Crystal; System; Theory; Remark; Passivation reaction energy (negative if exothermic) exchanging atoms with orthorhombic S8 and grey As (Fermi level at mid-gap of In0.5Ga0.5As) [eV]
As dangling bond (backed by one Al, one Ga and one In) with S in place of the As near the interface of Al2O3 on As-terminated In0.5Ga0.5As(001); 1.1 Å into the In0.5Ga0.5As from interface 1, the upper As-terminated (001) face of In0.5Ga0.5As against Al2O3; DFT-r2SCAN; "one site in one model; not checked against measurements"; -1.35